DFT results

## ClCs<sub>2</sub>Ir<sub>2</sub>P<sub>2</sub> in I4/mmm
r²SCAN+rVV10 results
atomic volume: 25.1 Å³ per atom

## Al<sub>9</sub>BaCsMg<sub>7</sub>N<sub>16</sub>Sr<sub>2</sub> in P1
HSE results
bulk modulus K at the HSE06 level: 135 GPa
shear modulus calculated with the HSE06 hybrid functional: 88 GPa
HSE06 Young's modulus: 218 GPa

## Zn3BePoTe3 in R3m
r²SCAN+rVV10 results
atomic volume: 27.4 Å³ per atom

## Cu<sub>4</sub>STe in C222<sub>1</sub>
r²SCAN+rVV10 results
atomic volume: 16.7 Å³ per atom

## Bi5O7I in Ibca
DD-r²SCANH with spin-orbit coupling results
DD-r2SCANH minimum direct gap minus fundamental gap: 0.12 eV

## Pb2Y2O7 in Fd-3m
HSE results
computed electronic band gap: 2.42 eV

## CdHg<sub>8</sub>PbRb<sub>4</sub>S<sub>16</sub>Tl<sub>2</sub> in F222
r²SCAN+rVV10 results
shear elastic modulus: 12 GPa
modulus of elasticity in tension: 31 GPa

## O<sub>10</sub>Sr<sub>4</sub>Th(1 2 1) in I4/m
r²SCAN results
specific surface energy: 0.48 J m⁻²

## Ca<sub>3</sub>ErLiO<sub>5</sub> in C2
a search for other structures (r²SCAN, from learned potentials' guesses) results
energy difference E(lowest other structure found) − E(crystal): -8 meV/atom

## Zr4W3Mo3Re2 in R-3m
r²SCAN results
bulk modulus B<sub>0</sub>: 224 GPa

## Cu<sub>3</sub>MgSc<sub>4</sub>(2 1 1) in Im-3m
r²SCAN results
specific surface energy: 1.30 J m⁻²

## AlNi<sub>10</sub>V<sub>3</sub>(1 1 1) in C2/m
r²SCAN results
workfunction: 4.90 eV

## GeH<sub>6</sub>Li<sub>2</sub>O<sub>6</sub>(10-12) in P-3
r²SCAN+rVV10 results
specific surface energy: 0.46 J m⁻²

## Ba<sub>3</sub>O<sub>8</sub>Ta<sub>2</sub> in R-3m
HSE results
computed electronic band gap: 6.05 eV

## AlNiO<sub>7</sub>Y<sub>3</sub> in P6<sub>3</sub>
r²SCAN+U results
density: 5.34 g/cc
energy relative to competing phases: 69 meV/atom

## CdHg<sub>2</sub>S<sub>3</sub>SeZn in Cm
r²SCAN results
computed electronic band gap: 0.61 eV

## C<sub>3</sub>N<sub>7</sub>Sc<sub>5</sub>Th<sub>2</sub>Zr<sub>3</sub> in Cm
r²SCAN results
magnetic moment: 0.00 μB/atom

## AgMgPO<sub>4</sub>·H<sub>2</sub>O in Pc
r²SCAN results
energy gain upon hole self-trapping: 0.87 eV
single-particle level of the hole polaron measured from the VBM: 2.17 eV

## N<sub>20</sub>Rb<sub>4</sub>Ta<sub>5</sub>W<sub>10</sub> in Amm2
r²SCAN+rVV10 results
atomic volume: 11.9 Å³ per atom

## Fe<sub>3</sub>GeMo<sub>3</sub>P<sub>2</sub> in P-62m
r²SCAN results
density: 8.52 g/cc
cohesive energy per atom: 4.88 eV/atom
density of states at the Fermi level: 0.618 per eV per atom

## Ag<sub>4</sub>O<sub>13</sub>Ru<sub>4</sub> in F-43m
r²SCAN results
density: 6.71 g/cc
cohesive energy per atom: 4.21 eV/atom
density of states at the Fermi level: 0.206 per eV per atom

## FeHfTe in F-43m
r²SCAN+rVV10 results
atomic volume: 18.0 Å³ per atom

## Mg6MoTe35O78 in P1
r²SCAN results
atomic volume: 14.4 Å³ per atom

## Co<sub>5</sub>Pt<sub>4</sub> in I4/mmm
r²SCAN results
bulk modulus B<sub>0</sub>: 227 GPa